formula & symmetry & system & functional & remark & result \\
\hline
SrPtSi & P213 & Ba substituting for Sr, 1 in 8 & PBEsol & - & density of states within about 0.4 eV of the Fermi level 0.254 states/eV per atom \\
NbS₈W₃ & P6̄m2, #187 & Se dopant on a S site (site 3 of 4), 1 in 24 & GFN1-xTB (tight binding) & - & density of states within about 0.4 eV of the Fermi level 0.257 states/eV per atom \\
CNNbTi & R3m, #160 & neutral Nb vacancy, 28-atom cell & PBE & - & density of states within about 0.4 eV of the Fermi level 0.290 states/eV per atom \\
Cu₃Ni & Fm3̄m, #225 & - & PBE & - & density of states within about 0.4 eV of the Fermi level 0.514 states/eV per atom \\
Heusler Ni2MnSn & Fm-3m & - & PBEsol & - & density of states within about 0.4 eV of the Fermi level 0.652 states/eV per atom; spin polarisation near the Fermi level -26.17 %; largest spin moment on one atom 3.464 μB \\
TaNb2N3 & Pmn21 & S substituting for N (next to 5 Nb and 1 Ta), 8.33% S & r2SCAN & - & density of states within about 0.4 eV of the Fermi level 0.106 states/eV per atom \\
Co3Ni3Sn4TeS3 & Cm & - & r2SCAN & - & density of states within about 0.4 eV of the Fermi level 0.627 states/eV per atom \\
Li4CuFeCl8 & C2/m & - & r2SCAN & - & density of states within about 0.4 eV of the Fermi level 0.137 states/eV per atom; spin polarisation near the Fermi level -91.00 %; largest spin moment on one atom 3.735 μB \\
Nb3AsP2 & Cm & - & WC & - & density of states within about 0.4 eV of the Fermi level 0.273 states/eV per atom \\
MoSSe₃Sn & Cm, #8 & - & r²SCAN+rVV10 & - & density of states within about 0.4 eV of the Fermi level 0.389 states/eV per atom \\
CoCuLaSi₂ & I4̄m2, #119 & Zn dopant on a Co site, 1 in 5 & PBEsol & - & density of states within about 0.4 eV of the Fermi level 0.612 states/eV per atom; spin polarisation near the Fermi level -15.60 %; net spin moment of the cell 1.964 μB; largest spin moment on one atom 0.434 μB \\
Pt₂SSe₃ & Pm, #6 & - & LDA & doubtful: the average over energy may be far from the value at the Fermi level itself, and can even change the other way & density of states within about 0.4 eV of the Fermi level 0.224 states/eV per atom \\
Cu₂Sb₂Sr & Cmme, #67 & Pd dopant on a Cu site (5-fold site), 1 in 12 & vdW-DF-C09 & - & density of states within about 0.4 eV of the Fermi level 0.306 states/eV per atom \\
Pt2AgZn & Pmmm & neutral Pt vacancy, under +1% of biaxial strain in the (100) plane ({100} on the underlying tetragonal axes), 32-atom cell & PBE & - & density of states within about 0.4 eV of the Fermi level 0.379 states/eV per atom \\
Sn3CuO4 & P4mm & In substituting for Cu, 1 in 4 & AM05 & - & density of states within about 0.4 eV of the Fermi level 0.191 states/eV per atom \\
Au₂BiGaSn₂ & P4̄m2, #115 & - & PBEsol & doubtful & density of states within about 0.4 eV of the Fermi level 0.508 states/eV per atom \\